Computed values

| formula | space group | case | method | remark | ¹⁷O principal hyperfine coupling constant (smallest in magnitude) [MHz] | principal component of A(¹⁷O) with the second-largest magnitude [MHz] | ¹⁷O principal hyperfine coupling constant (largest in magnitude) [MHz] | core-polarization contribution to the ¹⁷O isotropic hyperfine coupling constant [MHz] |
|---|---|---|---|---|---|---|---|---|
| monoclinic HfO₂ | - | molybdenum-on-hafnium substitution, charge -1, spin 3/2, about C1 symmetry, nucleus: O with 2 Hf at 2.02 to 2.10 Å and 1 Mo at 2.11 Å, 2.11 Å from the atom with the most spin | HSE06 | - | -0.05 | 2.11 | 5.00 | 0.97 |
| low quartz (SiO₂) | - | boron-copper pair (B_Si–Cuᵢ), charge -1, spin 1/2, about C2 symmetry, nucleus: O with 2 Si at 1.59 to 1.65 Å, 3.57 Å from the atom with the most spin, mean of 2 alike | HSE06 | this charge is never the stable one | -8.91 | -9.04 | -14.4 | 1.05 |
| alpha-Al2O3 | R-3c | Zr on Al's site, charge -1, spin 1, about C3 symmetry, nucleus: O with 3 Al at 1.78 to 1.91 Å and 1 Zr at 2.12 Å, 2.12 Å from the atom with the most spin, mean of 3 alike | HSE06 | - | 1.26 | -2.40 | 5.72 | 2.03 |